DFT results

crystal, space group, case, functional, remark, result
InCrBF6, "P1, No. 1", -, optB88-vdW, -, net spin moment 0.44 μ_B/atom
La2ScGe2, -, "film, in (100) orientation,, thickness t ≈ 8 Å (ordered-cell indices)", PBEsol, -, unit-cell parameter a 4.518 Å; cell parameter along the b axis 7.465 Å; mean distance to the closest neighbouring atom 2.826 Å; distance between the outermost atomic planes 6.342 Å
YScIr, Pnma, "(001) surface, 12.8 Å film", r²SCAN, -, electron work function 3.03 eV
Li5PbNb2O8, "P2, No. 3", intermediate pair configuration, rVV10, doubtful: it includes the strain energy of another functional's geometry, pair interaction energy (negative = attractive) -0.394 eV